## RhBe (Pm-3m)
r2SCAN meta-GGA results
atomic volume: 10.6 Å^3/atom

## (110)-oriented tetragonal Ba₃ZnON₂ surface (P4/mmm, no. 123)
HSE06, with the vacuum from r2SCAN+rVV10 results
ionization energy (HSE06): 3.04 eV
electron affinity χ calculated with HSE06: 1.79 eV